## La2Ni2O5 [Pbam]
PBEsol results
remark: doubtful: two programs disagree under PBEsol
density of states within about 0.4 eV of the Fermi level: 0.454 states/eV per atom